{"compound": "hexagonal AlBN2Ti4", "space_group": "P63/mmc", "method": "r²SCAN", "magnetic moment [μB per atom]": 0.00}